Within transition-state theory on r²SCAN+rVV10, the reaction Ge2H6(g) → GeH3* + GeH3* (dissociative adsorption) at the two atoms of the upper terrace's last dimer (bare Si and bare Si) on otherwise H-covered Si(001)-(2×1) with SB steps (rebonded) (4.73 nm² cell) (remark: this method missed its lab check on barriers) is found to have a log10 of the rate constant of crossing the barrier in s⁻¹ (from the adsorbed state, 800 °C) of 10.3 and a log10 of the rate constant of crossing the barrier in s⁻¹ (from the adsorbed state, 1000 °C) of 10.6.